Calculated properties

| crystal | symmetry | case | theory | remark | result |
|---|---|---|---|---|---|
| Sn2YLa | P4/mmm | - | r2SCAN+SOC | doubtful | mean Fermi velocity ⟨vF⟩ 2.995 10⁵ m/s |
| CuMgKS2 | P2/c | - | HSE | - | computed Eg (direct) 3.770 eV |
| Al3Ir | Cmcm | - | r²SCAN | - | resistivity ρ at 300 K 15.4 uOhm cm |
| ordered Mg0.75Hg0.25S | P-43m | uniaxial strain ∥ [001]: -1.5% | MS0 | - | elastic strain energy 0.569 meV per atom; σ_uniaxial (tensile > 0) -0.483 GPa |
| GaInAsSb | P3m1 | +1.5% biaxial strain in the (11-20) plane, other dimensions held | PET-MAD-S 1.6 (machine-learned potential) | - | minimum optical phonon frequency ω_min at the Γ point (imaginary modes negative) 27.37 cm⁻¹ |
| CaSrNI | R-3m | - | PET-OMAD-S+D3(BJ) (machine-learned potential) | without LO-TO splitting | highest phonon wavenumber at q = 0 (without LO–TO splitting) 471 cm⁻¹ |
| VTiTa3N5 | P3m1 | - | GGA-PBEsol | - | bulk modulus B0 336 GPa |
| Pd4Au | C2/m | - | r2SCAN+SOC | - | DOS within ~0.2 eV of EF 1.597 states/eV per atom |